First-principles data

Compound  Case  Functional  Remark  Free-surface segregation energy, ΔE_seg^FS, relative to substitutional solute in bulk Cu, for the lowest-energy site on either fracture surface (negative = segregation favored) [eV]
S at the Σ27 (115)[1-10] symmetric tilt grain boundary in fcc Cu  one solute atom per 1.00 nm²  r2SCAN  not checked against measurements; the fracture surfaces are metastable  -2.80